DFT results

formula; space group; observed; method; remark; calculated least direct gap [eV]
LiI (lithium iodide); #225; band gap = 6.0 eV; DFT-PBE; -; 4.25
MnTcBr6 (manganese technetium bromide); #148; -; r²SCAN+U+rVV10; -; 1.39
Sn2P2S6 (tin thiohypodiphosphate); #9; -; DFT-HSE06; -; 2.90
PmHBr2; #194; -; rev-vdW-DF2; 4f levels left out; 3.55